We ran r2SCAN on the (110) facet of Ti-Mn-Co compound Ti2MnCo (space group Fm-3m) and found that its WF is 4.5 eV.

When La2MnRuP2O2 (space group P-4m2) is calculated with r2SCAN, the volume per atom is 17 Å3/atom.